CaLaRhGa (Amm2) was studied in r2SCAN, where its electrons per atom (filled shells, Ga 4s) equals 1.4, its band centre from the Fermi level (filled shells, Ga 4s) equals -6.28 eV, its electrons per atom (filled shells, Ga 4p) equals 2.5 and its band centre from the Fermi level (filled shells, Ga 4p) equals -1.89 eV.
orthorhombic Cs1 F4 Lu1 (Cmcm) was studied in r2SCAN, where its electrons per atom (filled shells, F 2p) equals 5.6 and its band centre from the valence band top (filled shells, F 2p) equals -2.00 eV.
hexagonal Bi2 Ti6 Zn1 (P6̄2m) was studied in r2SCAN, where its electrons per atom (filled shells, Ti 3d) equals 3.0, its band centre from the Fermi level (filled shells, Ti 3d) equals -1.20 eV, its electrons per atom (filled shells, Zn 3d) equals 9.9, its band centre from the Fermi level (filled shells, Zn 3d) equals -7.26 eV, its electrons per atom (filled shells, Bi 6s) equals 1.6 and its band centre from the Fermi level (filled shells, Bi 6s) equals -11.88 eV.
MgIn4SnS8 (R3m) was studied in r2SCAN, where its electrons per atom (filled shells, In 5s) equals 0.9, its band centre from the Fermi level (filled shells, In 5s) equals -7.51 eV, its electrons per atom (filled shells, In 5p) equals 1.5, its electrons per atom (filled shells, Sn 5s) equals 1.9, its band centre from the Fermi level (filled shells, Sn 5s) equals -5.33 eV and its electrons per atom (filled shells, Sn 5p) equals 1.6.
Within r2SCAN, cubic Ga12 Gd4 Pd1 (Im3̄m) is found to have an electrons per atom (filled shells, Ga 4s) of 1.1, a band centre from the Fermi level (filled shells, Ga 4s) of -6.30 eV, an electrons per atom (filled shells, Ga 4p) of 2.0 and a band centre from the Fermi level (filled shells, Ga 4p) of -3.29 eV.
Within r2SCAN, tetragonal In4 Sn1 Sr2 Zn3 (P4̄m2) is found to have an electrons per atom (filled shells, Sn 5s) of 1.4, a band centre from the Fermi level (filled shells, Sn 5s) of -7.71 eV, an electrons per atom (filled shells, Sn 5p) of 2.9 and a band centre from the Fermi level (filled shells, Sn 5p) of -3.38 eV.
orthorhombic Pt3 Sr3 Zn8 (Immm) was studied in r2SCAN, where its electrons per atom (filled shells, Pt 5d) equals 9.5, its band centre from the Fermi level (filled shells, Pt 5d) equals -3.06 eV, its electrons per atom (filled shells, Zn 3d) equals 10 and its band centre from the Fermi level (filled shells, Zn 3d) equals -7.46 eV.
Within r2SCAN+rVV10, LiSc(IO3)4 (P-1) is found to have an electrons per atom (filled shells, Sc 3d) of 1.2, a band centre from the valence band top (filled shells, Sc 3d) of -3.22 eV, an electrons per atom (filled shells, I 5p) of 2.2, a band centre from the valence band top (filled shells, I 5p) of -5.08 eV, an electrons per atom (filled shells, O 2p) of 4.9 and a band centre from the valence band top (filled shells, O 2p) of -2.34 eV.
Within r2SCAN+rVV10, monoclinic Cs3 Np1 Se6 Tl2 (C2/m) is found to have an electrons per atom (filled shells, Cs 5p) of 5.9, a band centre from the Fermi level (filled shells, Cs 5p) of -9.04 eV, an electrons per atom (filled shells, Tl 6s) of 1.4, a band centre from the Fermi level (filled shells, Tl 6s) of -5.59 eV, an electrons per atom (filled shells, Tl 6p) of 1.4 and an electrons per atom (filled shells, Np 6d) of 2.3.
Within r2SCAN, orthorhombic Eu3 Ge5 Mg5 (Pnma) is found to have an electrons per atom (filled shells, Eu 5d) of 1.8, a band centre from the Fermi level (filled shells, Eu 5d) of -3.22 eV, an electrons per atom (filled shells, Eu 4f) of 6.9, a band centre from the Fermi level (filled shells, Eu 4f) of -0.48 eV, an electrons per atom (filled shells, Ge 4s) of 1.5 and a band centre from the Fermi level (filled shells, Ge 4s) of -8.88 eV.
Within r2SCAN, hexagonal Ba1 Fe2 Ga9 (P6/mmm) is found to have an electrons per atom (filled shells, Ga 4p) of 2.1 and a band centre from the Fermi level (filled shells, Ga 4p) of -3.72 eV.
tetragonal Ir1 La1 Rh1 Sb2 (P4/nmm) was studied in r2SCAN, where its electrons per atom (filled shells, La 5d) equals 2.2, its band centre from the Fermi level (filled shells, La 5d) equals -2.57 eV, its electrons per atom (filled shells, La 4f) equals 0.2, its band centre from the Fermi level (filled shells, La 4f) equals -1.83 eV, its electrons per atom (filled shells, Rh 4d) equals 8.5 and its band centre from the Fermi level (filled shells, Rh 4d) equals -2.56 eV.
orthorhombic La2 P1 Rh1 (Amm2) was studied in r2SCAN, where its electrons per atom (filled shells, P 3p) equals 3.8 and its band centre from the Fermi level (filled shells, P 3p) equals -2.78 eV.
Within r2SCAN, cubic Ce1 H6 Rb1 Ru1 (F4̄3m) is found to have an electrons per atom (filled shells, Rb 4p) of 6.0, a band centre from the valence band top (filled shells, Rb 4p) of -10.28 eV, an electrons per atom (filled shells, Ce 5d) of 1.5, a band centre from the valence band top (filled shells, Ce 5d) of -2.84 eV, an electrons per atom (filled shells, Ce 4f) of 1.2 and a band centre from the valence band top (filled shells, Ce 4f) of -0.18 eV.
Within r2SCAN, hexagonal C2 Ge1 In1 Zr4 (P6̄m2) is found to have an electrons per atom (filled shells, Ge 4s) of 1.5, a band centre from the Fermi level (filled shells, Ge 4s) of -8.57 eV, an electrons per atom (filled shells, Ge 4p) of 2.8, a band centre from the Fermi level (filled shells, Ge 4p) of -2.64 eV, an electrons per atom (filled shells, C 2p) of 3.3 and a band centre from the Fermi level (filled shells, C 2p) of -3.31 eV.
Within r2SCAN, hexagonal As2 Cr1 Hf6 (P6̄2m) is found to have an electrons per atom (filled shells, Hf 5d) of 3.1, a band centre from the Fermi level (filled shells, Hf 5d) of -2.00 eV, an electrons per atom (filled shells, Cr 3d) of 5.1, a band centre from the Fermi level (filled shells, Cr 3d) of -1.90 eV, an electrons per atom (filled shells, As 4s) of 1.5 and a band centre from the Fermi level (filled shells, As 4s) of -12.03 eV.
Within r2SCAN+rVV10, C38H36 (P-1) is found to have an electrons per atom (filled shells, C 2p) of 3.1, a band centre from the valence band top (filled shells, C 2p) of -5.80 eV, an electrons per atom (filled shells, H 1s) of 0.7 and a band centre from the valence band top (filled shells, H 1s) of -6.01 eV.
Within r2SCAN+U, tetragonal As2 Fe1 O4 (P4₂/mbc) is found to have an electrons per atom (filled shells, Fe 3d) of 6.2, a band centre from the valence band top (filled shells, Fe 3d) of -3.21 eV, an electrons per atom (filled shells, As 4s) of 1.4, a band centre from the valence band top (filled shells, As 4s) of -8.27 eV, an electrons per atom (filled shells, As 4p) of 1.7 and a band centre from the valence band top (filled shells, As 4p) of -5.00 eV.
Tl3BSeS2 (P21/m) was studied in r2SCAN+rVV10, where its electrons per atom (filled shells, Tl 6s) equals 1.8, its band centre from the valence band top (filled shells, Tl 6s) equals -4.58 eV, its electrons per atom (filled shells, Tl 6p) equals 1.0, its electrons per atom (filled shells, B 2p) equals 2.3, its electrons per atom (filled shells, Se 4p) equals 4.4 and its band centre from the valence band top (filled shells, Se 4p) equals -2.30 eV.
Ho2O3 (Ia-3) was studied in r2SCAN, where its electrons per atom (filled shells, Ho 5d) equals 1.2, its band centre from the valence band top (filled shells, Ho 5d) equals -2.00 eV, its electrons per atom (filled shells, O 2p) equals 4.9 and its band centre from the valence band top (filled shells, O 2p) equals -1.41 eV.
orthorhombic As2 K2 Ni1 (Cmcm) was studied in r2SCAN+rVV10, where its electrons per atom (filled shells, As 4p) equals 4.0 and its band centre from the valence band top (filled shells, As 4p) equals -3.16 eV.
Within r2SCAN, anhydrous copper nitroprusside (CuFe(NO)(CN)₅) is found to have an electrons per atom (filled shells, O 2p) of 3.8, a band centre from the valence band top (filled shells, O 2p) of -7.68 eV, an electrons per atom (filled shells, N 2p) of 3.5 and a band centre from the valence band top (filled shells, N 2p) of -3.63 eV.
Within r2SCAN, LiScCoSb (F-43m) is found to have an electrons per atom (filled shells, Sb 5p) of 4.0 and a band centre from the valence band top (filled shells, Sb 5p) of -3.82 eV.
Within r2SCAN+U, monoclinic Np1 O6 Sr2 Zr1 (C2/m) is found to have an electrons per atom (filled shells, Np 6d) of 1.5, a band centre from the valence band top (filled shells, Np 6d) of -4.04 eV, an electrons per atom (filled shells, Np 5f) of 3.8, a band centre from the valence band top (filled shells, Np 5f) of -0.87 eV, an electrons per atom (filled shells, Zr 4d) of 1.8 and a band centre from the valence band top (filled shells, Zr 4d) of -4.19 eV.
Within r2SCAN, rhombohedral As3 Be3 Sc1 (R3̄) is found to have an electrons per atom (filled shells, Sc 3d) of 1.7, a band centre from the valence band top (filled shells, Sc 3d) of -3.32 eV, an electrons per atom (filled shells, As 4s) of 1.3, a band centre from the valence band top (filled shells, As 4s) of -11.60 eV, an electrons per atom (filled shells, As 4p) of 3.7 and a band centre from the valence band top (filled shells, As 4p) of -3.56 eV.
monoclinic Ag1 Au6 Ba2 Bi1 (C2/m) was studied in r2SCAN, where its electrons per atom (filled shells, Ba 5p) equals 6.0, its band centre from the Fermi level (filled shells, Ba 5p) equals -14.01 eV, its electrons per atom (filled shells, Ag 4d) equals 9.9, its band centre from the Fermi level (filled shells, Ag 4d) equals -4.74 eV, its electrons per atom (filled shells, Au 5d) equals 9.8 and its band centre from the Fermi level (filled shells, Au 5d) equals -4.34 eV.
hexagonal Al5 Ba2 Ga1 Sr3 (P6̄m2) was studied in r2SCAN, where its electrons per atom (filled shells, Ba 5p) equals 5.9, its band centre from the Fermi level (filled shells, Ba 5p) equals -14.20 eV, its electrons per atom (filled shells, Ga 4s) equals 1.7, its band centre from the Fermi level (filled shells, Ga 4s) equals -5.27 eV, its electrons per atom (filled shells, Ga 4p) equals 3.3 and its band centre from the Fermi level (filled shells, Ga 4p) equals -0.56 eV.
Within r2SCAN, monoclinic Rb₂HAsO₄·6H₂O (Cc) is found to have an electrons per atom (filled shells, As 4p) of 1.2, a band centre from the valence band top (filled shells, As 4p) of -3.92 eV, an electrons per atom (filled shells, O 2p) of 5.0 and a band centre from the valence band top (filled shells, O 2p) of -2.50 eV.
orthorhombic Ga14 Mg1 Sn1 (Amm2) was studied in r2SCAN, where its electrons per atom (filled shells, Ga 4s) equals 1.2, its band centre from the Fermi level (filled shells, Ga 4s) equals -5.69 eV, its electrons per atom (filled shells, Ga 4p) equals 1.9, its band centre from the Fermi level (filled shells, Ga 4p) equals -4.00 eV, its electrons per atom (filled shells, Sn 5s) equals 1.3 and its band centre from the Fermi level (filled shells, Sn 5s) equals -6.94 eV.
rhombohedral Al8 Nb1 Zr3 (R3m) was studied in r2SCAN, where its electrons per atom (filled shells, Zr 4d) equals 3.2, its band centre from the Fermi level (filled shells, Zr 4d) equals -1.99 eV, its electrons per atom (filled shells, Nb 4d) equals 4.4, its band centre from the Fermi level (filled shells, Nb 4d) equals -1.97 eV, its electrons per atom (filled shells, Al 3p) equals 2.3 and its band centre from the Fermi level (filled shells, Al 3p) equals -4.07 eV.
orthorhombic Po1 Rb8 Sb2 (Immm) was studied in r2SCAN+rVV10, where its electrons per atom (filled shells, Rb 4p) equals 6.0, its band centre from the valence band top (filled shells, Rb 4p) equals -12.38 eV, its electrons per atom (filled shells, Sb 5s) equals 1.8, its band centre from the valence band top (filled shells, Sb 5s) equals -7.20 eV, its electrons per atom (filled shells, Sb 5p) equals 4.8 and its band centre from the valence band top (filled shells, Sb 5p) equals -0.34 eV.
C21H28N2O6 (P1) was studied in r2SCAN+rVV10, where its electrons per atom (filled shells, N 2p) equals 3.5 and its band centre from the valence band top (filled shells, N 2p) equals -3.13 eV.